Calculated properties

At the r²SCAN+SOC level, Cd at the Zn position ($\mathrm{Cd_{Zn}}$) (next to 1 Rh, 9 Ti and 4 Zn) in Ti$_3$RhZn$_2$ (P4mm) (1 of 8 replaced) (remark: doubtful: it includes the strain energy of another functional's geometry) shows a substitution energy E$_{sub}$ of 0.71 eV. According to PBEsol, a neutral Ga antisite on the Sc site ($\mathrm{Ga_{Sc}}$) (site 2 of 2) in Sc$_3$GaAl$_2$N$_6$ (P$\bar{3}$m1) (supercell size: 48 atoms, reference: pure elements) has a ΔE$_f$ of 3.82 eV. At the r2SCAN level, a neutral In vacancy (site 3 of 3) in Y3In3Ga2N8 (Pm) (32-atom cell) shows a calculated largest gap near E$_F$ of 0.489 eV and a calculated energy gap between occupied and unoccupied states of 0.489 eV. According to PET-MAD-S 1.6 (machine-learned potential), Pb$_6$Sn$_4$S$_6$Te$_3$Se (Cm) has a maximum zone-centre vibrational frequency of the computational cell of 234.7 cm-1 and an alloy formation enthalpy from the R3m parent compounds Pb$_3$Sn$_2$S$_3$Se$_2$ and Pb$_3$Sn$_2$S$_3$Te$_2$ of 2.190 meV/atom. According to LDA, Li at the Mg position ($\mathrm{Li_{Mg}}$) (site 1 of 3) in ordered Mg$_{0.75}$Zn$_{0.25}$O (Cm) (1 of 12 replaced) (remark: doubtful: it includes the strain energy of another functional's geometry) has a substitution energy E$_{sub}$ of 3.73 eV. According to PBEsol, a neutral Zn antisite on the Pd site ($\mathrm{Zn_{Pd}}$) (site 2 of 4) in Ta$_2$Pd$_9$Zn (P4/mmm) (supercell size: 24 atoms, reference: pure elements) has a ΔE$_f$ of 1.39 eV. According to optB88-vdW, a thin (11$\bar{2}$0)-oriented layer of MgZn$_2$P$_2$ (slab thickness of about 8 Å, indexed in the ordered cell, Zn atoms nearest the surface replaced with Cd) has an ionization potential (IP) of 4.45 eV. At the HISS level, the Ti$_3$Ta$_2$Ru$_4$Co(110) surface (P4mm) (thickness t = 8.6 Å) shows a calculated band gap of 0.00 eV. According to BEEF-vdW, Ca$_4$InSnGe$_4$ (P4/m) has an E$_{form}$ of -0.52 eV atom⁻¹. At the SevenNet-0 (machine-learned potential) level, Al$_3$PAs$_2$ (Cmc2$_1$) shows an E$_{form}$ of -0.54 eV atom⁻¹. At the HSE06 level, Sc$_3$RhCo$_2$Ge$_3$ (Amm2) shows a density of states within about 0.2 eV of the Fermi energy of 0.244 states/eV per atom. According to r2SCAN, In$_4$Al$_4$As$_3$Sb$_5$ (Cm) has a unit cell dimension a of 12.35 Å, a lattice constant b of 8.751 Å and a unit cell dimension c of 8.740 Å.